crystal  space group  case  theory  remark  result
AgIn8  I4/mmm  -  DFT-r2SCAN  -  volume 24.9 Å³/atom
Ti2PtPdGe2  Pm  Pd_Pt[0] (site 3 of 4), 48-atom simulation cell  BLYP  -  calculated widest gap near the Fermi level 0.813 eV; calculated gap between filled and empty levels 0.813 eV
W2Rh9Ga  P4/mmm  Zr_W, 1 in every 8 substituted  PET-MAD-S 1.6 (machine-learned potential)  -  substitution energy -2.07 eV
AgCuAl  I4mm  -  MACE-MPA-0 (machine-learned potential)  -  bulk modulus 98 GPa
NbW2Mo  Immm  -  SCAN+rVV10  -  volume 16.0 Å³/atom
In3AlN3As  P3m1  -  MS1  -  density of states within about 0.4 eV of the Fermi level 0.065 states/eV per atom
Al  I4/mmm  Mg substituting for Al, 1 in 36  rVV10  -  density of states within about 0.4 eV of the Fermi level 0.387 states/eV per atom
PtNi3O6  R3  Vac_Ni[0] (site 3 of 3), 40-atom simulation cell  HLE16  doubtful  net spin moment of the cell 0.003 μB; largest spin moment on one atom 1.426 μB
SiAsS  P-1  sheet, 1 layer  revTPSS  -  electron affinity 3.80 eV
ZrTi3N4  I4/mmm  (100) surface, 6.5 Å film  DFT-r2SCAN  -  work function 2.54 eV
PtPdNi2  R-3m  -  SevenNet-0 (machine-learned potential)  without LO-TO splitting  highest zone-center phonon frequency 258 cm-1
CaLaCuTe3(001)  P2_1/m  film thickness 9.6 Å  DFT-PBEsol  -  ionization energy 4.53 eV